Calculated properties

B$_\text{i}^{0}$ in Hf$_5$IrNi$_2$ [Fmmm] (32-atom cell) was studied in vdW-DF2, where its DOS within ~0.4 eV of E$_F$ equals 0.924 states/eV per atom.
Within OFR2, the AlPd$_2$SrZn (100) surface [I$\bar{4}$m2] (4.2 Å film) is found to have a DOS within ~0.2 eV of E$_F$ of 0.347 states/eV per atom.
Within r2SCAN+rVV10, Cu$_\text{Mn}$ in AlF$_5$Mn [Cmcm] (1 in 6) (remark: doubtful: it includes the strain energy of another functional's geometry) is found to have a substitution energy E$_{sub}$ of 3.49 eV.
Within DFT (PBEsol), the AgLa$_2$Mg$_4$Pt (110) surface [Amm2] (3.9 Å film) is found to have an E$_{vac}$ − E$_F$ of 2.95 eV.
Sb$_\text{P}^{0}$ in AsP$_2$Sb$_3$Sc$_6$ [C2/m] (36-atom cell) was studied in HSE06 hybrid DFT, where its DOS within ~0.4 eV of E$_F$ equals 0.139 states/eV per atom.
CdMg$_2$Se$_4$Zn [I$\bar{4}$2m] was studied in MACE-MPA-0 (machine-learned potential), where its enthalpy of formation equals -0.96 eV per atom.
Within r2SCAN+SOC, As substituting for Si (4-fold site) in Ca2Rh4AlSi3 [C222] (1 in 9) (remark: doubtful: it includes the strain energy of another functional's geometry) is found to have a substitution energy E$_{sub}$ of 0.18 eV.
Within WC, V$_\text{Ti}^{0}$ (site 1 of 2) in Cu$_2$O$_8$Ti$_3$ [C2/m] (26-atom cell) (remark: not the ground state) is found to have a net magnetic moment of the simulation cell (spin only) of 0.013 Bohr magnetons and a maximum site-projected spin moment of 0.002 Bohr magnetons.
Within AM05, YGa3 [Pm-3m] (remark: doubtful) is found to have a DOS within ~0.4 eV of E$_F$ of 0.357 states/eV per atom.
the In$_6$NiRh$_5$ (001) surface [P2/m] (20.5 Å film) was studied in r2SCAN+rVV10, where its E$_{vac}$ − E$_F$ equals 4.71 eV.
Se substituting for P (next to 4 In) in InGaPAs [P-4m2] (1 in 8) was studied in MACE-MPA-0+D3(BJ) (machine-learned potential), where its substitution energy E$_{sub}$ equals -0.47 eV.
Within HSE06 hybrid DFT, Pb$_\text{Ca}$ in ordered Ba$_{0.5}$Ca$_{0.5}$S [P6$_3$/mmc] (1 in 8) (remark: doubtful: it includes the strain energy of another functional's geometry) is found to have a substitution energy E$_{sub}$ of 3.47 eV.
Within rVV10, the Ir$_3$Si (101) surface [I4/mcm] (10.9 Å film) (remark: doubtful: it includes the strain energy of another functional's geometry) is found to have a surface energy σ of 2.35 J/m².
Within PET-OMat-S (machine-learned potential), the (110) surface of Hf3MnIr2 [P4/mmm] (6.9 Å film) is found to have a surface energy σ of 1.79 J/m².
the Sn$_2$V (0001) surface [P6$_4$22] (4.9 Å film) was studied in HSE06 hybrid DFT, where its E$_{vac}$ − E$_F$ equals 4.21 eV.
A slab model of the (001) surface of Hf$_2$O (about 8 Å thick, with Zr for the outermost Hf) was studied in r2SCAN meta-GGA, where its DOS within ~0.2 eV of E$_F$ equals 0.681 states/eV per atom.
Within HSE06 hybrid DFT, Hf2PtAu [P21/m] is found to have a DOS within ~0.2 eV of E$_F$ of 0.441 states/eV per atom.
AlCoNb$_2$Ru [C2/c] was studied in r2SCAN meta-GGA, where its DOS within ~0.4 eV of E$_F$ equals 0.794 states/eV per atom and its mixing energy relative to Nb$_2$Co$_2$Al and Nb$_2$Ru$_2$Al in the Immm structure equals -4.532 meV per atom.
Ru$_\text{Mg}^{0}$ in MgRhRuZr [P4mm] (32-atom cell, from the pure elements) was studied in SevenNet-0 (machine-learned potential), where its formation energy E$_f$ equals 1.53 eV.
Within r2SCAN meta-GGA, Fe$_2$La$_4$OsRhSi$_8$ [Cm] is found to have a volumetric mass density of 6.611 g/cm³, an average nearest-neighbor distance ⟨d$_{NN}$⟩ of 2.553 angstrom, an a-axis length of 8.464 angstrom, a lattice constant b of 8.186 angstrom, a unit cell dimension c of 8.849 angstrom and a cell angle beta (conventional cell) of 103.8 degrees.
Within DFT (PBEsol), the MnPt$_3$ (0001) surface [P6$_3$/mmc] (6.8 Å film) is found to have a computed bandgap energy of 0.00 eV.
Within PET-OMat-S (machine-learned potential), Al$_5$LaY$_4$ [P4/mmm] is found to have a minimum optical phonon frequency ω$_{min}$ at the Γ point (imaginary modes negative) of 62.52 1/cm.
Within r2SCAN meta-GGA, Hf$_\text{Bi}$ in tetragonal zircon BiO$_4$V (1 in 6) (remark: doubtful) is found to have a substitution energy E$_{sub}$ of -5.05 eV.
Ba$_3$O$_9$Ru$_2$Zr [P6$_3$/mmc] was studied in DFT-LDA (remark: doubtful: it includes the strain energy of another functional's geometry), where its enthalpy of formation equals -2.74 eV per atom.
Within SevenNet-l3i5 (machine-learned potential), Ge$_3$Se$_3$SnTe [R3m] is found to have a c$_{44}$ of 16.42 GPa, a ν$_{VRH}$ of 0.310, a polycrystalline P-wave velocity of 3.187 km s⁻¹, a transverse wave speed c$_T$ in a polycrystalline solid of 1.671 km s⁻¹ and a Debye temperature from elastic constants of 187.3 K.
Within rVV10, Co$_3$PtSn$_2$U$_4$ [Amm2] (remark: doubtful: the cell and its end members may not have kept one structure) is found to have a mixing energy relative to U$_2$Co$_2$Sn and U$_2$Pt$_2$Sn in the P4/mbm structure of 16.29 meV per atom.
A neutral P interstitial in Ca2MnPd7P3 [I-4m2] (26-atom cell, from the pure elements) was studied in MACE-MPA-0 (machine-learned potential), where its formation energy E$_f$ equals 0.28 eV.
Sn substituting for Al (site 4 of 6) in GaAl3As4 [R3m] (1 in 18) was studied in r2SCAN meta-GGA, where its a-axis length equals 4.034 angstrom, its unit cell dimension c equals 78.79 angstrom, its average nearest-neighbor distance at the 4-coordinate dopant site equals 2.662 angstrom and its volume change per atom equals 1.257 %.
F$_{14}$In$_2$LuSc$_3$ [Imm2] was studied in DFT (PBEsol), where its onset of the high-absorption region (α ≥ 10/μm) equals 4.447 eV, its reflectance (589 nm) equals 8.343 %, its refractive index at 589 nm equals 1.812, its extinction coefficient at 589 nm equals 0.000, its refractive index at 193 nm equals 1.685 and its extinction coefficient at 193 nm equals 0.306.
Within r2SCAN meta-GGA, V$_\text{O}^{0}$ (next to 3 Ge and 1 Mg) in Ge$_3$Mg$_2$O$_8$ [P6$_3$mc] (26-atom cell, from the pure elements) is found to have a formation energy E$_f$ of 5.74 eV.
Within r2SCAN meta-GGA, V$_\text{La}^{0}$ (next to 2 Ge, 3 P and 1 Se) in GeLa$_4$P$_2$Se [P2/m] (32-atom cell) is found to have a DOS within ~0.4 eV of E$_F$ of 0.428 states/eV per atom.
The (110) surface of ThSe [Pm-3m] (15.3 Å film) was studied in DFT (PBEsol), where its DOS within ~0.2 eV of E$_F$ equals 1.037 states/eV per atom.